{"compound": "intermetallic CoFe", "system": "(110) film, about 10 Å thick, with Hf for the outermost Fe", "method": "PBE", "total magnetic moment per atom [μ_B/atom]": 1.3}
{"compound": "vanadium niobium oxide (VNbO₄)", "space_group": "I-4m2", "system": "(100) surface, 5.8 Å film", "method": "LDA+U", "total magnetic moment per atom [μ_B/atom]": 0.3}
{"compound": "intermetallic Mg₃Tm", "space_group": "Pm-3m", "method": "PBE", "total magnetic moment per atom [μ_B/atom]": 0.3}
{"compound": "monoclinic Fe3Se4", "space_group": "C2/m", "system": "(010) surface, 6.8 Å film", "method": "PBE", "total magnetic moment per atom [μ_B/atom]": 0.7}
{"compound": "intermetallic CoAl (11-20) surface", "space_group": "R-3m", "system": "8.0 Å film", "method": "PBEsol", "total magnetic moment per atom [μ_B/atom]": 0.3}
{"compound": "intermetallic MoCo₃ (111) surface", "space_group": "Pm-3m", "system": "8.2 Å film", "method": "PBE", "total magnetic moment per atom [μ_B/atom]": 0.3}
{"compound": "titanium chromium nitride (TiCrN₂)", "space_group": "P-6", "method": "AM05", "total magnetic moment per atom [μ_B/atom]": 0.0}
{"compound": "NbMnGe4", "system": "(100) film, about 8 Å thick ({001} on the underlying tetragonal axes)", "method": "WC", "total magnetic moment per atom [μ_B/atom]": 0.3}
{"compound": "tungsten vanadium oxide (WVO₄)", "space_group": "Cmmm", "system": "(100) surface, 10.0 Å film", "method": "PBE", "total magnetic moment per atom [μ_B/atom]": 0.3}
{"compound": "iron boride (FeB)", "space_group": "I4₁/amd", "system": "(110) surface, 5.1 Å film", "method": "PBEsol", "total magnetic moment per atom [μ_B/atom]": 0.8}
{"compound": "Co", "system": "(111) film, about 8 Å thick, with Au for the outermost Co", "method": "PBEsol", "total magnetic moment per atom [μ_B/atom]": 0.8}
{"compound": "chromium manganese arsenide (CrMnAs₂)", "system": "(010) film, about 12 Å thick (on the ordered crystal's own axes), with Mo for the outermost Cr", "method": "r2SCAN", "total magnetic moment per atom [μ_B/atom]": 0.9}